* S at the Σ = 9 (114)[1-10] symmetric tilt grain boundary in fcc Ir, 0.8 solute atoms per nm²: RPBE (remark: the same calculation in r2SCAN missed its lab check; a lower structure may exist) most negative segregation energy among the sites, from the most stable site in bulk Ir (negative = attractive) -1.49 eV